We ran AM05 on Sr2NiCuAs2 (P-6m2, No. 187) and found that its volume is 21.5 A^3/atom.

We ran PBEsol on GaNbO4 (gallium niobate) (I41md, No. 109) and found that its K0 is 212 GPa.